When the (110) surface of V4CrCo in P4/mmm (6.1 Å film) is calculated with r2SCAN (remark: doubtful), the vacuum work function is 4.68 eV.
When the (001) surface of TaPt8 in I4/mmm (3.9 Å film) is calculated with r2SCAN, the vacuum work function is 5.62 eV.
When the (100) surface of U2Co2Al in P4/mbm (3.5 Å film) is calculated with LDA, the vacuum work function is 3.68 eV.
When a film with its surfaces parallel to the (10-10) planes of ScPtSn (thickness t ≈ 8 Å) is calculated with r2SCAN, the vacuum work function is 4.73 eV.
When the (10-10) surface of Y3Ag3Si2Ge in P-62m (18.1 Å film) is calculated with r2SCAN, the vacuum work function is 2.78 eV.
We ran HSE06 on the (100) surface of BaIrNiSi2 in I-4m2 (6.0 Å film) and found that its vacuum work function is 3.19 eV.
We ran PBEsol on the (100) Co2Pt2Cu3 surface in #12 (slab thickness = 10.2 Å) and found that its vacuum work function is 5.28 eV.
We ran vdW-DF3-opt1 on the (101) surface of Ca5Mg4Y in P4/mmm (15.2 Å film) and found that its vacuum work function is 3.16 eV.